Simulation summary

## SiO$_2$ (Ama2)
an optimally tuned hybrid (PBE-based) results
theoretical optimally tuned hybrid-functional separation between the lowest direct gap and the fundamental gap: 0.00 eV
SR exact-exchange weight from optimal tuning: 40.0 %
spatial spread of the Wannier orbital on which the hybrid functional is tuned: 1.23 Å²